{"compound": "RhGeTe", "space_group": "P2₁/c, No. 14", "method": "r²SCAN", "Rh 4d orbital occupancy per atom": 8.3, "centre of gravity of the occupied Rh 4d states with respect to the top of the valence band [eV]": -2.80, "Ge 4s orbital occupancy per atom": 1.6, "centre of gravity of the occupied Ge 4s states with respect to the top of the valence band [eV]": -8.26, "Ge 4p orbital occupancy per atom": 2.5, "centre of gravity of the occupied Ge 4p states with respect to the top of the valence band [eV]": -3.15}